First-principles data

r²SCAN gives Cu (Fm-3m) (under a constant hydrostatic tension of 2 GPa, in tension along [111], other stresses relaxed, stress and strain counted from the hydrostatic state) an enthalpy change ΔH at a tensile strain of 1% of 0.8 meV atom⁻¹, an enthalpy change ΔH at a tensile strain of 2.5% of 4.7 meV atom⁻¹, an enthalpy change ΔH at a tensile strain of 5% of 18.0 meV atom⁻¹, an enthalpy change ΔH at a tensile strain of 7.5% of 38.5 meV atom⁻¹ and an enthalpy change ΔH at a tensile strain of 10% of 64.5 meV atom⁻¹.